| crystal | case | theory | remark | net charge on H by Bader partitioning [e] |
|---|---|---|---|---|
| H at V_O in a-InGaSnZnO (In:Ga:Sn:Zn = 2:1:1:2 at.) | q = 0, H–Ga = 1.61 Å, H–In = 2.40 Å, nearest O at 2.50 Å from H | r2SCAN | a learned potential made the glass | -0.42 |